First-principles data

At the PBEsol level, TiNbNi [Fmmm] shows a density of states within about 0.2 eV of the Fermi level of 1.037 states/eV per atom, a shear modulus (Hill average) of 55.37 GPa, a Young's modulus (Hill average) of 150.8 GPa, a Drude plasma energy (mean over directions) of 3.047 eV, a resistivity times mean free path, ρλ (mean over directions) of 12.84 10⁻¹⁶ Ω m² and a Poisson's ratio (Hill average) of 0.361.

According to HSE06+D3(BJ), C2ClNO [P-1] has a lowest optical phonon at the zone centre (negative if imaginary) of 48.02 cm⁻¹.